First-principles data

formula	symmetry	functional	result
Ni6Au2Sn4BiSb	P1, No. 1	r2SCAN	mean Bi–neighbor distance (5 nearest neighbors) 2.700 Å
Bi3SbS8	Cm, No. 8	HSE06+D3	mean Bi–neighbor distance (5 nearest neighbors) 2.772 Å; mean Sb–neighbor distance (5 nearest neighbors) 2.697 Å